## Ti3SnO8 (P2)
DFT-r2SCAN results
maximum polar LO phonon wavenumber: 827 cm-1

## LiSrPO4 (P6_1)
DFT-r2SCAN results
maximum polar LO phonon wavenumber: 1115 cm-1

## PbGe4O9 (C2)
DFT-r2SCAN results
maximum polar LO phonon wavenumber: 947 cm-1

## Li2CeP2 (P-3m1)
DFT-r2SCAN results
maximum polar LO phonon wavenumber: 410 cm-1

## Er3O2F5 (Pnma)
DFT-r2SCAN results
maximum polar LO phonon wavenumber: 627 cm-1

## Tb(HCO2)3 (R3m)
DFT-r2SCAN results
maximum polar LO phonon wavenumber: 3065 cm-1

## La2O2(SO4) (C2/c)
DFT-r2SCAN results
maximum polar LO phonon wavenumber: 1206 cm-1

## RbCeSe2 (R-3m)
r2SCAN+rVV10 and HSE06 results
maximum polar LO phonon wavenumber: 200 cm-1

## Ca2NBr (R-3m)
DFT-r2SCAN results
maximum polar LO phonon wavenumber: 501 cm-1

## NaHF2 (R-3m)
DFT-r2SCAN results
maximum polar LO phonon wavenumber: 2123 cm-1

## hexagonal YInO3 (P6_3cm)
DFT-r2SCAN results
maximum polar LO phonon wavenumber: 650 cm-1

## RbHo2Cu3S5 (Cmcm)
DFT-r2SCAN results
maximum polar LO phonon wavenumber: 349 cm-1

## PdAlCr4S8 (I-4m2)
r2SCAN and PBEsol+U results
maximum polar LO phonon wavenumber: 421 cm-1

## Na6MnSe4 (P6_3mc)
r2SCAN+rVV10 and HSE06 results
maximum polar LO phonon wavenumber: 257 cm-1

## double perovskite Y2CoMnO6
r2SCAN+U and HSE06 results
maximum polar LO phonon wavenumber: 686 cm-1

## Ba2Gd(BO3)2Cl (P21/m)
r2SCAN and HSE06 results
maximum polar LO phonon wavenumber: 1402 cm-1

## KNaTeO3·3H2O (P31c)
DFT-r2SCAN results
maximum polar LO phonon wavenumber: 3428 cm-1

## ZnAlPS (R3m)
DFT-r2SCAN results
maximum polar LO phonon wavenumber: 498 cm-1

## Rb4Nb2Si8O23 (P-1)
DFT-r2SCAN results
maximum polar LO phonon wavenumber: 1204 cm-1

## ordered Cd0.5Zn0.5Se (I-42d)
r2SCAN and r2SCAN+rVV10 results
maximum polar LO phonon wavenumber: 240 cm-1

## SrMgO2 (Pnma)
DFT-r2SCAN results
maximum polar LO phonon wavenumber: 687 cm-1

## NiPdO3 (R-3)
r2SCAN+U and HSE06 results
maximum polar LO phonon wavenumber: 652 cm-1

## ordered Ga0.5Al0.5N (I-42d)
DFT-r2SCAN results
maximum polar LO phonon wavenumber: 844 cm-1

## LaBiO4 (C2/c)
DFT-r2SCAN results
maximum polar LO phonon wavenumber: 635 cm-1

## Sr3AlAs3 (Cmce)
r2SCAN and r2SCAN+rVV10 results
maximum polar LO phonon wavenumber: 358 cm-1

## ZnO (P3m1)
DFT-r2SCAN results
maximum polar LO phonon wavenumber: 562 cm-1
experiment: ZnO (wurtzite, P63mc): zone-centre LO phonon 588 cm⁻¹ (298 K, E1, Raman)

## Zn2VO4 (Imma)
r2SCAN+U and HSE06 results
maximum polar LO phonon wavenumber: 786 cm-1

## La5GaTe8 (I-4)
r2SCAN and r2SCAN+rVV10 results
maximum polar LO phonon wavenumber: 163 cm-1

## ZnMnTe2 (P-4m2)
r2SCAN+rVV10 and PBEsol+U results
maximum polar LO phonon wavenumber: 220 cm-1

## Na2NiH6 (Fm-3m)
DFT-r2SCAN results
maximum polar LO phonon wavenumber: 1858 cm-1

## Ag3F4 (I-42d)
r2SCAN and HSE06 results
maximum polar LO phonon wavenumber: 380 cm-1

## spinel ZnCr2S4
PBEsol+U results
maximum polar LO phonon wavenumber: 391 cm-1